formula; system; theory; remark; result
amorphous InGaO_x (In/Ga = 2/1); O atom (bonded to 1 In and 2 Ga at 1.82 to 2.06 Å), quenched sample no. 6, free of defects; r2SCAN meta-GGA; "such values missed their lab check; a learned potential made the glass"; "quadrupole coupling C_Q of ¹⁷O 4.95 MHz; field-gradient asymmetry η 0.40"
polar orthorhombic (Pca21) ZrO2 with Sn on 6.25% of the cation sites; (001) film at -2% biaxial strain, one quasi-random Zr30Sn2O64 cell, uniform polarization reversal with the polar and spacer layers swapping roles; r2SCAN meta-GGA; "the same calculation in r2SCAN+rVV10 missed its lab check; real films switch at far lower fields"; "intrinsic coercive field from the path's steepest slope (forward) 11.3 MV/cm; intrinsic coercive field from the path's steepest slope (backward) 11.2 MV/cm"
In-Ga-Zn oxide (amorphous, 3:1:2 metal atomic ratio); "Zn atom (bonded to 4 O; 3.93 Å from the defect) at interstitial H (charge +1; as a hydroxyl; nearest metals In at 2.4 Å, In at 2.4 Å, Ga at 2.4 Å, Zn at 2.6 Å and Zn at 3.2 Å)"; HSE06 on r2SCAN geometries; "such values missed their lab check; a learned potential made the glass"; quadrupole coupling C_Q of ⁶⁷Zn -16.5 MHz
single Co adatom on the Mo_0.75Sb_0.25 top layer of Mo(110); -; RPBE; "the same calculation in r2SCAN+rVV10 missed its lab check on metal adatoms; the adatom is metastable, as it's lower once it enters or rearranges the surface; functionals disagree on its spin; the added element's arrangement is assumed"; adsorption energy from the free atom (negative if bound) -3.253 eV
amorphous InZnO_x (In/Zn = 1/1); O atom (neighbours Zn at 1.92 Å (which has 4 O), In at 2.10 Å (5 O), In at 2.11 Å (6 O)), undefected host, quenched structure no. 5, broadening width 1 eV, energies corrected to reproduce the experimental peak in ZnO; r2SCAN with a full core hole; "not checked against measurements; a learned potential made the glass"; "peak cross-section of the O K-edge absorption (1st of 3 peaks) 0.76 Mb; peak cross-section of the O K-edge absorption (2nd of 3 peaks) 0.86 Mb; peak cross-section of the O K-edge absorption (3rd of 3 peaks) 0.30 Mb"
monoclinic HfO2; Nb incorporated on the Hf sublattice neighboring Si incorporated on the Hf sublattice (Nb_Hf–Si_Hf), charge 0, C1 symmetry, local vibrational mode: the 2nd highest of 2, mainly a stretch of O-Si; r2SCAN meta-GGA; may lie within the host's longitudinal optical band; "share of the mode's kinetic energy (on an O 1.66 Å from the defect's Si) 0.59; share of the mode's kinetic energy (on the defect's Si) 0.24; share of the mode's kinetic energy (on an O 1.71 Å from the defect's Si) 0.04"
melt-quenched amorphous InGaZnO4 (quench rate 270 K/ps); "Zn atom (bonded to 4 O; to 5 O without the defect; 2.36 Å from the defect) at an O vacancy with one H 3.5 Å away (charge -1; as H on metal; the missing O was bonded to 1 In and 3 Zn; the metals nearest to the vacant site are In at 1.6 Å, In at 1.8 Å, Zn at 2.0 Å, Zn at 3.6 Å and In at 3.9 Å)"; r2SCAN meta-GGA; "such values missed their lab check; a learned potential made the glass; metals trap two of the electrons, and in HSE06 such forms are almost never as stable as charge +1; includes a lasting rearrangement of the glass"; "quadrupole coupling C_Q of ⁶⁷Zn 25.2 MHz; field-gradient asymmetry η 0.66"
A-La2O3; N incorporated on the O sublattice (N_O), μ_tot(q = +2) = 1 μB, μ_tot(q = +1) = 0 μB; r2SCAN meta-GGA; "one charge is never the lowest (negative U); the host also self-traps holes; from an extrapolated curve; such barriers missed their lab check, and real ones can be far lower"; classical capture barrier from the configuration-coordinate curves (hole capture at charge +1) 0.00 eV
CH2OH on the dmpd-covered Ru(0001) surface (1.3 dmpd nm⁻²); 1.59 nm² cell, dmpd: 2,4-dimethylpentadienyl; RPBE//rev-vdW-DF2; "the same calculation in rev-vdW-DF2 missed its lab check on clean surfaces; the clean surface's cell may differ in width"; change in adsorption energy from the clean surface (positive if weaker) 0.10 eV
alpha-quartz SiO2(0001) bearing 9.7 geminal silanol groups per square nanometer; "C atom (in a molecule with no bond to the surface; bonded to 3 H and C) of intact adsorbed acetic acid, surface coverage 0.70 nm⁻²"; r2SCAN ΔSCF on r2SCAN+rVV10 geometries; its lab check passed, but had no case like this; core-level C 1s binding energy (from the vacuum level of the adsorbate-free surface, calibrated to one measured line) 291.68 eV
reaction Si2Cl6* → 2 SiCl3* on Ni-terminated δ-Ni2Si(100) (axes b < a < c) precovered with 13.4 Si per nm²; cell cross-section 1.05 nm^2; optB88-vdW//rev-vdW-DF2; "not checked against measurements; the surface itself rearranges"; reaction energy (each species adsorbed separately) -1.58 eV
initially bare TiO2-terminated tetragonal SrTiO3(001) surface with 2 Cl in place of each of 7.4 O per nm²; reaction O(surface) + 2 HCl(g) → 2 Cl(surface) + H2O(g), 1.21 nm^2 surface supercell; HSE06//r2SCAN+rVV10; "not checked against measurements; a rebuilt layer, which a real surface needn't reach"; "mean reaction energy (from zero up to this coverage) -1.15 eV; mean reaction energy (from 5.0 per nm² up to this coverage) -0.62 eV"
aqueous conversion of [Ti(NH3)(OH)4(H2O)] (distorted octahedral, singlet) to [TiO(NH3)(OH)2] (tetrahedral, singlet); equation balanced using liquid H2O; LC-ωPBE-D3(BJ)/SMD//B3LYP-D4 with no outer waters; not checked against measurements; standard Gibbs energy change at 25 °C -9.1 kJ/mol
near-surface N diffusion into the Al-terminated NiAl(100) slab; nitrogen coverage 1.5 nm⁻², from the most favorable site on the surface to the most favorable one at most 2.15 Å beneath it; RPBE + harmonic transition-state theory on rescaled rev-vdW-DF2 geometries and vibrations; not checked against measurements; "log10 of the rate constant in s⁻¹ (200 °C) -12.0; log10 of the rate constant in s⁻¹ (300 °C) -7.7; log10 of the rate constant in s⁻¹ (400 °C) -4.6"
zincite (ZnO); N incorporated on the O sublattice neighboring H in an interstitial position (N_O–H_i), total spin moment of 1 μB in the +1 charge state and 0 μB in the 0 charge state, with a metastable structure in the 0 charge state; DD-r2SCAN + one-dimensional multiphonon theory with HSE06 coupling; "the carrier changes its orbital on the way; one vibration describes it poorly; other routes probably dominate; such values missed their lab check badly, and real capture can be far faster"; direct multiphonon capture cross-section at 300 K (electron capture at charge +1) 7.2e-24 cm²
gas-phase dissociative electron attachment e⁻ + InMe2(iBu) → InMe(iBu)⁻ + CH3; -; CCSD(T)//ωB97X-D3(BJ); not checked against measurements; thermochemical threshold energy at 0 K 1.33 eV